Computed values

compound & symmetry & system & measured & theory & result \\
\hline
galena (PbS) & - & +2.4% uniaxial strain along [001] & - & PBE+SOC & lowest zone-center optical phonon frequency (negative if imaginary) -57.47 cm^-1 \\
IrO$_{6}$Sr$_{2}$Zr & P4/mmm & - & - & SevenNet-0 (machine-learned potential) & lowest zone-center optical phonon frequency (negative if imaginary) -66.54 cm^-1 \\
tetragonal O$_{3}$SrTi & I4/mcm & +1.5% biaxial strain in the (001) plane & unstrained O3SrTi (Pm-3m): electronic permittivity = 6.1 (refractive index squared), refractive index = 2.3853 (at 640 nm) & PBEsol & lowest zone-center optical phonon frequency (negative if imaginary) -154.1 cm^-1; average high-frequency dielectric constant 6.395; isotropically averaged refractive index n(λ → ∞) 2.529 \\
PbSb2O6-type O$_{6}$Sb$_{2}$Sr & P$\bar{3}$1m & - & - & r²SCAN & lowest zone-center optical phonon frequency (negative if imaginary) 126.8 cm^-1; average high-frequency dielectric constant 3.238; isotropically averaged refractive index n(λ → ∞) 1.800; Δn (n$_{e}$ − n$_{o}$) -0.168 \\